Computed values

intermetallic MgIn2GaSn2 in Ibam, No. 72 was studied in PBEsol, where its formation enthalpy equals -0.03 eV atom⁻¹.
ZrSn3S7Te in P3m1 was studied in PET-MAD-S 1.6 (machine-learned potential) (remark: doubtful: it includes the strain energy of another functional's geometry), where its formation enthalpy equals -0.77 eV atom⁻¹.
Within SCAN, intermetallic Hf2FeCo in P4/mmm, No. 123 (remark: doubtful: it includes the strain energy of another functional's geometry) is found to have a formation enthalpy of -0.39 eV atom⁻¹.
Within PBEsol, zirconium cobalt arsenide (ZrCoAs) in P4/nmm, No. 129 is found to have a formation enthalpy of -0.28 eV atom⁻¹.
intermetallic Sr4Hg3Ga in Pmm2, No. 25 was studied in PET-MAD-S 1.6 (machine-learned potential), where its formation enthalpy equals -0.52 eV atom⁻¹.
Within MACE-MPA-0 (machine-learned potential), Ti6TaAl5 in P2/m is found to have a formation enthalpy of -0.33 eV atom⁻¹.
Lu6O6S2Se in P-31m, No. 162 was studied in r2SCAN-L, where its formation enthalpy equals -3.32 eV atom⁻¹.
intermetallic TiNi4In3 in I4/mmm, No. 139 was studied in LDA (remark: doubtful: it includes the strain energy of another functional's geometry), where its formation enthalpy equals -0.28 eV atom⁻¹.
Within PBEsol, strontium zirconium tin oxide (Sr2ZrSnO6) in Pmm2, No. 25 is found to have a formation enthalpy of -2.82 eV atom⁻¹.
Br2Cl4Na2Te in I4/mmm, No. 139 was studied in OFR2, where its formation enthalpy equals -1.09 eV atom⁻¹.
Pd2AuCuSn4 in P-3m1 was studied in MACE-MPA-0 (machine-learned potential), where its formation enthalpy equals -0.32 eV atom⁻¹.
HgS5SeZn5 in P3m1, No. 156 was studied in PBEsol, where its formation enthalpy equals -0.68 eV atom⁻¹.
Pt3Co3Ni4 in P3m1 was studied in LDA (remark: doubtful: it includes the strain energy of another functional's geometry), where its formation enthalpy equals 0.09 eV atom⁻¹.
Within HSE06, vanadium gallium nitride (V6GaN) in R-3, No. 148 (remark: doubtful: it includes the strain energy of another functional's geometry) is found to have a formation enthalpy of -0.47 eV atom⁻¹.
Cr3Ga4Mn4Mo4W in P-43m, No. 215 was studied in r²SCAN (remark: doubtful), where its formation enthalpy equals 0.04 eV atom⁻¹.
AlAsGa6Sb6 in R3m, No. 160 was studied in r²SCAN, where its formation enthalpy equals -0.25 eV atom⁻¹.